Simulation summary

Crystal	Case	Method	Remark	ΔE_seg (reference: same defect in bulk CoAl, negative = segregation favored) [eV]
diffusion of the Al vacancy along the coincidence interface of CoAl(110) with Si-terminated 3C-SiC(111)	matched at 8:11 surface cells, rotated by 12.4°, SiC strained by 3.1% and -3.3%	RPBE	the same calculation in r2SCAN missed its lab check; an idealized interface; the host has moments that may be an artifact; not relaxed in its magnetic state; the interface was relaxed in a higher electronic state	-0.82